rock salt Al0.67Sc0.33N with Ca on 2.08% of the cation sites and Si on 2.08% of the cation sites, stress-free, one quasi-random Al30Sc16SiCaN48 cell by r2SCAN+rVV10 -> effective CN of Si 6.0, mean bond length around Si 1.973 angstrom, effective CN of N 5.7, mean bond length around N 2.097 angstrom